DFT results

gamma-tellurium dioxide, aluminum-on-tellurium substitution
functional: r²SCAN with HSE06 band edges
remark: further charges may be stable
E(−/3−) - E$_{VBM}$: 3.58 eV
E$_{CBM}$ - E(−/3−): 0.67 eV